First-principles data

According to HSE06 hybrid DFT, Mg2La8Ag4ZnCu in P2/m (remark: doubtful: the cell and its end members may not have kept one structure) has a ΔE_mix vs. R-3m MgLa4Ag2Zn and R-3m MgLa4Ag2Cu of -1.373 meV per atom.